compound  space group  case  method  remark  result
AlAu4Y5(110) slab  P4/mmm  thickness t = 5.0 Å  PBEsol  doubtful  electronic DOS in a window of about ±0.2 eV centered on the Fermi energy 1.138 states/eV per atom
3R-WS2  R3m  sheet, 4 layers  r2SCAN+D3(BJ)  doubtful  electron affinity (EA) 4.10 eV
Au6PdMg2  C2/m  -  PBEsol  -  formation energy per atom -0.39 eV/atom
calcium hexafluoroplatinate  R-3  gallium replacing platinum, 1 of 4 replaced  N12  doubtful  cell spin magnetic moment 0.005 Bohr magnetons; maximum local spin moment 0.010 Bohr magnetons